Simulation summary

Crystal & Symmetry & Functional & Result \\
\hline
Ru8Al4Ge3Si3 & P4mm & DFT (r2SCAN) & density 8.15 g/cm³; energy above competing phases 54 meV/atom; cohesive energy 5.61 eV/atom; states at Fermi level 0.40 per eV per atom \\
HfCu$_{2}$K$_{2}$Te$_{4}$ & C222 & DFT (r2SCAN) & density 5.39 g/cm³; energy above competing phases -2 meV/atom; cohesive energy 3.62 eV/atom \\
ReWTi$_{2}$ & Fm$\bar{3}$m & DFT (r2SCAN) & density 12.59 g/cm³; energy above competing phases 155 meV/atom; cohesive energy 6.35 eV/atom; states at Fermi level 1.40 per eV per atom \\
Ta$_{4}$FeMgO$_{12}$ & Cmmm & DFT (r2SCAN) & density 8.01 g/cm³; energy above competing phases 3 meV/atom; cohesive energy 6.95 eV/atom \\
B$_{23}$C$_{18}$N$_{23}$ & P$\bar{6}$m2 & DFT (r2SCAN) & density 2.20 g/cm³; energy above competing phases 4 meV/atom; cohesive energy 7.06 eV/atom; states at Fermi level 0.00 per eV per atom \\
Ni$_{8}$La$_{3}$CsGe$_{8}$ & P4/mmm & DFT (r2SCAN) & density 6.99 g/cm³; energy above competing phases 51 meV/atom; cohesive energy 4.59 eV/atom; states at Fermi level 0.74 per eV per atom \\
TaSiTe & P4/nmm & r²SCAN+rVV10 & density 8.88 g/cm³; energy above competing phases 57 meV/atom; cohesive energy 5.65 eV/atom; states at Fermi level 0.39 per eV per atom \\
AlNaTe$_{2}$ & Pna2$_{1}$ & r²SCAN+rVV10 & density 4.02 g/cm³; energy above competing phases 17 meV/atom; cohesive energy 3.27 eV/atom \\